Calculated properties

When an H atom (neighbours Ga at 1.68 Å (which has 3 O), In at 1.92 Å (4 O); nearest O at 2.67 and 2.71 Å) at an O vacancy holding one H (charge 0; as H on metal; the missing O was bonded to 3 In and 1 Ga; nearest metals In at 1.9 Å, Zn at 2.1 Å, In at 2.3 Å, Ga at 3.0 Å and Ga at 3.5 Å) in low-density a-InGaZnO4 (ρ = 5.53 g/cm³) is calculated with HSE06 on r2SCAN geometries (remark: a learned potential made the glass; this form is never the stable one in HSE06), the spin-up minus spin-down s-electron count in the atomic PAW sphere is 0.002 electrons.